Computed values

When the cobalt rhodium phosphide CoRhP in P4/nmm is calculated with r2SCAN meta-GGA, the EFG tensor eigenvalue Vzz for Co is 0.65 ×10²¹ V/m², the EFG asymmetry (Co) is 0.00, the Co quadrupolar coupling constant CQ (absolute value) is 6.59 MHz, the maximum cobalt nuclear quadrupole resonance (NQR) frequency is 1.41 MHz, the EFG tensor eigenvalue Vzz for Rh is -1.15 ×10²¹ V/m² and the EFG asymmetry (Rh) is 0.00.

We ran r2SCAN meta-GGA on Sc₂FeRuRh₄B₂ in P4/mbm and found that its EFG tensor eigenvalue Vzz for Sc is -2.25 ×10²¹ V/m², its EFG asymmetry (Sc) is 0.84, its Sc quadrupolar coupling constant CQ (absolute value) is 12.0 MHz, its maximum scandium nuclear quadrupole resonance (NQR) frequency is 2.37 MHz, its EFG tensor eigenvalue Vzz for Fe is -1.54 ×10²¹ V/m² and its EFG asymmetry (Fe) is 0.00.